orthorhombic Ga₆P₃As₂Sb (space group Pmm2) / r²SCAN / formation energy: -0.42 eV/atom
hexagonal Ni₂Te (space group P6₃/mmc) / r²SCAN+rVV10 / formation energy: 0.07 eV/atom
tetragonal HfNbSn (space group I4/mmm) / PET-MAD-S 1.6 (machine-learned potential) / formation energy: -0.36 eV/atom
hexagonal V₄ZnInN₂ (space group P6̄m2) / r²SCAN / formation energy: -0.71 eV/atom